Calculated properties

| compound | system | functional | remark | result |
|---|---|---|---|---|
| SiHMe3 adsorbed on Si(100)-(2×1), with one F on each dimer atom | coverage 0.85 per nm², intact | r2SCAN+rVV10 | at best metastable, as a reacted form is lower in r2SCAN+rVV10 | deformation energy of the surface 0.04 eV; deformation energy of the adsorbate 0.01 eV; interaction energy of the deformed adsorbate and surface -0.49 eV; nonlocal dispersion term of the adsorption energy -0.25 eV |
| amorphous In-Zn mixed oxide with a molar In-to-Zn ratio of 1:3 | Zn atom (bonded to 4 O; 3.95 Å from the defect) at an O vacancy (charge 0; the missing O was bonded to 1 In and 3 Zn; nearest metals Zn at 1.7 Å, Zn at 1.9 Å, In at 2.2 Å, Zn at 2.4 Å and Zn at 3.1 Å) | LAK on r2SCAN geometries | such values missed their lab check; a learned potential made the glass; it may ionize in a larger cell | quadrupole coupling C_Q of ⁶⁷Zn 20.4 MHz |